DFT results

- MnPt2Zn8 (Immm): r2SCAN+rVV10 (remark: not the ground state) net magnetization 0.32 μB/atom
- lead monosulfide (PbS) (P21/m), (0 1 0) surface, t_film = 4.0 Å: r2SCAN meta-GGA (remark: doubtful) theoretical E_gap 2.03 eV; vs lab value: bulk PbS (Fm-3m): band gap 0.42 eV (300 K)
- Hf10ZrTiSn4Ge2 (Imm2): r2SCAN meta-GGA V/N 20.9 Å³/atom
- Ga3NAs2 (C2221), Ge substituting for Ga (next to 2 N), 1 of 12 replaced: HSE06 hybrid DFT theoretical maximum bandgap in the neighbourhood of the Fermi energy 0.625 eV, theoretical energy gap between occupied and unoccupied states 0.000 eV